crystal; symmetry; system; functional; remark; total magnetic moment per atom [μB per atom]; experimental value
CrNi2Ga; P4/mmm; -; GGA-PBEsol; -; 0.90; -
PrAgAl3; I4mm; -; PBEsol+SOC; -; 0.43; -
VPt2Al4; R-3m; -; PBEsol+SOC; not the ground state; 0.00; -
W5Co; Cmmm; -0.75% uniaxial strain parallel to [100]; HSE; -; 0.42; -
Cu4FeSi2S7; C2; -; PBE0-1/3; not the ground state; 0.29; -
Sr2FeMoO6; P4/mmm; P4/mmm ordering, 67% unlike pairs; GGA-PBEsol; -; 0.33; Sr2FeMoO6 (I4/m): saturation moment per atom 0.36 μB (low temperature)
RhCo4Ga5; P4/mmm; +0.5% uniaxial strain parallel to [001]; GGA-PBEsol; -; 0.06; -
Ti2Co3Ag2; R3m; -; r²SCAN; -; 0.71; -